Formula; Symmetry; Method; Theoretical widest gap near the Fermi level [eV]; Theoretical gap between filled and empty levels [eV]
Sr4SnO6; R-3c; HSE06; 4.690; 4.690